Simulation summary

| compound | space group | system | functional | remark | result |
|---|---|---|---|---|---|
| Cr3B4 | Immm | (100) surface, 4.3 Å film | DFT-PBEsol | doubtful | density of electronic states g(E) within roughly 0.2 eV on either side of the Fermi level 0.806 states/eV per atom |
| (11-20) rhombohedral Ru2NiCu surface | R-3m | 5.2 Å thick | DFT-PBE | - | density of electronic states g(E) within roughly 0.2 eV on either side of the Fermi level 1.798 states/eV per atom |
| rhombohedral GeSb2Se4 | R-3m | - | DFT (LDA) | doubtful | density of electronic states g(E) within roughly 0.2 eV on either side of the Fermi level 0.280 states/eV per atom |
| CaGa2 | P63/mmc | (10-10) surface, 11.7 Å film | DFT (LDA) | doubtful: the cells may differ in a second way, such as a distortion that only some of them made, so their differences needn't come from the stated change | density of electronic states g(E) within roughly 0.2 eV on either side of the Fermi level 0.601 states/eV per atom |
| trigonal ordered In0.5Al0.5As | P-3m1 | - | PBEsol+D3(BJ) | - | density of electronic states g(E) within roughly 0.2 eV on either side of the Fermi level 0.380 states/eV per atom; Fermi-surface average of v_F 6.529 10⁵ m/s |
| TiGeSi | C2/c | (010) surface, 16.7 Å film | DFT-PBEsol | - | density of electronic states g(E) within roughly 0.2 eV on either side of the Fermi level 0.484 states/eV per atom |
| (1 1 0) monoclinic SrCaN surface | P2/m | 12.6 Å thick | DFT-r2SCAN | - | density of electronic states g(E) within roughly 0.2 eV on either side of the Fermi level 0.338 states/eV per atom |
| (0 1 0) orthorhombic PdAuSn8 surface | C222 | 11.6 Å thick | DFT-PBE | doubtful | density of electronic states g(E) within roughly 0.2 eV on either side of the Fermi level 0.478 states/eV per atom |